[r²SCAN+rVV10] CuAlSnSe4 (copper aluminum tin selenide) (I-4, no. 82): net moment = 0.00 μB/atom
[DFT-r2SCAN] BaHF (Pnma, no. 62): net moment = 0.00 μB/atom
[PBEsol] Si: silicon with 1 Ge and 1 Sb added, and 3 Si removed, in charge state −1, structure ca1f9a: energy from the start = -1.14 eV
[DFT (LDA)] TiCr4Ge3 (I4/mcm): density = 7.89 g/cm³, states at Fermi level = 0.80 per eV per atom
[HSE06, with the vacuum from r²SCAN+rVV10] TaOBr2 (100) (C2/m, no. 12): ionisation energy by HSE06 = 5.96 eV, electron affinity by HSE06 at the most stable face = 4.15 eV
[PBEsol interface line-up with HSE06 oxide band edges] TiC/HfO2(2.2 nm)/SiO2(0.4 nm) (cap plane: 1 Al, O-plane vacancies: 3, contact-plane vacancies: 4, 2nd plane: 1 N + 2 O): effective work function = 4.86 eV
[DFT-r2SCAN] Pd2CuAg5 (P4/mmm): shear modulus = 34 GPa, Young's modulus = 93 GPa
[r²SCAN+rVV10] BaMgSbH (P3m1, no. 156): net moment = 0.00 μB/atom
[r²SCAN+rVV10] ZrSnS4 (zirconium tin sulfide) (P-3m1, no. 164), neutral sulfur vacancy (VS): change of the net moment by a vacancy = 0.00 μB
[r²SCAN+rVV10] Ca2BiI (calcium bismuth iodide) (P6_3/mmc, no. 194): volume = 35.2 Å³/atom
[DFT-PBE] BaRh3B2 (P6/mmm): volume = 14.2 Å³/atom
[r²SCAN+rVV10, against HSE06's band edges] CuTe2I (P2_1/c, no. 14), interstitial hydrogen (H_i): defect's donor level, below the conduction-band bottom = 0.67 eV, interstitial hydrogen's acceptor level above the valence-band top = 0.79 eV, defect's deepest level, from the nearer band edge = 0.67 eV